Calculated properties

gas-phase dissociation TiCl2(OEt) → TiCl(OEt) + Cl by ωB97M-V//ωB97X-D3(BJ) (remark: not checked against measurements) → D_0 4.70 eV
V_O in a-In-Ga-Zn-O (In:Ga:Zn = 3:1:2), sample average, EF set to the CBM, μ = ½E(O2) by r2SCAN meta-GGA (remark: a learned potential made the glass; not checked against measurements) → E_f + Em (lowest formation energy, long-range migration barrier), q = +2 2.83 eV
gas-phase reaction SiH2I2 → SiI2 + H2 by transition-state theory on ωB97M-V//PBE0-D3(BJ) with Lindemann falloff (remark: this method missed its lab check on main-group rates) → base-10 logarithm of the reaction rate constant in s⁻¹ at 300 °C in N2 at 100 Pa -10.7
vacuum-separated Hf0.5Zr0.5O2 (111) slab containing 3 cation planes and constructed from the non-centrosymmetric orthorhombic structure (space group Pca2_1), P ∥ c, alt. Hf/Zr planes, F⁻ ads. on (+) face, O swapped for F on (−) face, 1 each per 45 Å² by r2SCAN+rVV10 (remark: not checked against measurements; the k-mesh can miss a band edge) → Eea relative to the bulk conduction-band edge (positively polarised face) 3.13 eV, electron affinity from the bulk CBM at the negative polar surface 2.75 eV
a free-standing (0001) film of 4 cation layers cut from hexagonal (P-3m1) La2O3, indexed on a 3.9 × 3.9 × 6.1 Å cell, in-plane lattice relaxed, with areas as cut, bare by one-shot HSE06 on r2SCAN+rVV10 orbitals and geometries (remark: not checked against measurements; the k-mesh can miss a band edge) → EA (bulk band edge, mean of both faces) 1.02 eV
Cu2O(100) with 5.6 bridging OH per 100 Å² (model for the native oxide on copper), reaction Ru(acac)2(CO)2 → Ru(acac)2(CO)* + CO (Ru(acac)2(CO)2 = bis(acetylacetonato)dicarbonylruthenium), slab cell with a surface area of 1.43 nm² by HSE06-D3(BJ)//r2SCAN+rVV10 (remark: r2SCAN+rVV10 missed its lab check on barriers) → activation energy from the adsorbed state 1.72 eV, transition-state level, with the zero of energy at the separated reactants 0.52 eV
the reaction SiH* → H* + Si* on Si-terminated C54-TiSi2(111) by harmonic transition-state theory on r2SCAN+rVV10//rev-vdW-DF2 (remark: the same calculation in rev-vdW-DF2 missed its lab check on barriers; the surface itself rearranges) → log10 of the reverse rate constant in s⁻¹ at 300 °C, per site at unit coverages 9.0
reaction Mo(N(CH3)2)4* → Mo(CH3NCH2)(N(CH3)2)3* + H* on Mo/N-terminated β-Mo2N(001) by rev-vdW-DF2 (remark: this method missed its lab check) → activation barrier relative to the adsorbed reactant 0.60 eV, ETS − E(gas-phase reactant) -3.42 eV
wurtzite AlN with Ca on 4.17% of the cation sites and Si on 4.17% of the cation sites, stress-free, one quasi-random Al44Ca2Si2N48 cell by DFT-LDA (remark: the same calculation in r2SCAN+rVV10 missed its lab check) → ε∞,⊥ 4.54, ε∞ parallel to c 4.74
gas-phase dissociative ionization e⁻ + ZrCl3(dmp) → ZrCl2(dmp)⁺ + Cl + 2 e⁻, dmp: 3-dimethylaminopropyl by ωB97M-V//ωB97X-D3(BJ) (remark: not checked against measurements) → Eth (thermochemical, 0 K) 10.56 eV
gas-phase reaction [Pb(NEtMe)2]2 → 2 Pb(NEtMe)2 by PBE0-D3(BJ) (remark: not checked against measurements) → ΔH_diss(298 K) 133.2 kJ/mol, ΔS of reaction at T = 298 K and p = 1 bar 210 J/(mol K)
hydrolytic Si–N scission by H3O⁺(aq) in SiH2(NH2)-NHSiH3 (H-rich nitride/polysilazane cluster model), 3 added explicit waters, c(etchant) = 1 mol/L, along the associative path by r2SCAN-D4/SMD//B3LYP-D4 (remark: this method missed its lab check; the change with temperature is unreliable; probably overstates the barrier, as another protonated group would leave first; rough, as its top isn't a saddle; ωB97M-V's Si-N barriers are far below those from measured etch rates) → log10 of the pseudo-first-order Eyring rate constant per bond in s⁻¹ at 80 °C and 1 mol/L etchant 9.2, log10 of the pseudo-first-order Eyring rate constant per bond in s⁻¹ at 160 °C and 1 mol/L etchant 9.9
the gas-phase reaction Y(NEt2)3 → YH(NEt2)2 + EtN=CHMe by r2SCAN-D4//PBE0-D3(BJ) (remark: not checked against measurements; the saddle lies below the separated products) → one-step enthalpic barrier at 298 K 90.9 kJ/mol
gaseous ReO2Me, name: methyldioxorhenium by r2SCAN-D4//ωB97X-D3(BJ) → vertical ionisation energy (VIE) 9.00 eV
non-crystalline Al2O3 with 7.2 surface OH groups per square nanometer, reaction C5H7O2* + H* → Hacac at a full inhibitor layer of acetylacetone (enol) (bound by Hacac + OH* → C5H7O2* + H2O; 3.6 per nm²), slab cell with a surface area of 1.11 nm² by transition-state theory on optB88-vdW//r2SCAN+rVV10 (remark: r2SCAN+rVV10 missed its lab check on layers' densities and losses; one patch of a glass that a learned potential made; the loss may only thin the layer; the slab has a lower form) → log10 of the site-normalized net reaction rate in s⁻¹ at 150 °C, with competing channels neglected 0.4, log10 of the site-normalized net reaction rate in s⁻¹ at 250 °C, with competing channels neglected 2.8, log10 of the site-normalized net reaction rate in s⁻¹ at 350 °C, with competing channels neglected 4.5, log10 of the site-normalized net reaction rate in s⁻¹ at 450 °C, with competing channels neglected 5.7
amorphous In-Ga-Zn-O (In:Ga:Zn = 10:1:1), Ga atom (with a share of the trapped electrons; neighbours O at 1.84, 1.88 and 1.91 Å; nearest metal In at 2.86 Å; 1.61 Å from the defect) at an O vacancy holding one H (charge -1; as H on metal; the missing O was bonded to 3 In; nearest metals Ga at 1.6 Å, In at 2.1 Å, In at 2.1 Å, In at 2.2 Å and In at 3.9 Å) by r2SCAN meta-GGA (remark: such values missed their lab check; a learned potential made the glass; it may ionize in a larger cell; metals trap two of the electrons, and in HSE06 such forms are almost never as stable as charge +1; the sign means little, as η is near 1) → ⁷¹Ga QCC (C_Q) -12.9 MHz, EFG tensor asymmetry 0.85